DFT results

monolayer SnSe stacked on monolayer GeBi2Te4 | r2SCAN+rVV10 with HSE06 band edges (remark: unreliable, as it has next to no gap) | electron barrier from the lower sheet into the upper: 1.41 eV
monolayer SnSe2 stacked on monolayer GaS | r2SCAN+rVV10 with HSE06 band edges | electron barrier from the lower sheet into the upper: -1.53 eV
arsenene on In2Se3-tet | r2SCAN+rVV10 with HSE06 band edges | electron barrier from the lower sheet into the upper: 0.396 eV
BN on WSTe | r2SCAN+rVV10 with HSE06 band edges | electron barrier from the lower sheet into the upper: 1.85 eV